According to DFT-LDA, ordered Cd<sub>0.75</sub>Hg<sub>0.25</sub>Te in Pm-3m (remark: doubtful: the cell and its end members may not have kept one structure) has a ΔH<sub>mix</sub> relative to CdTe (Fm-3m) and HgTe (Fm-3m) of 0.317 meV per atom.